Calculated properties

formula; symmetry; theory; magnetic moment [μB/atom]
monoclinic In₂Nb₆Ti; C2/m; r²SCAN; 0.0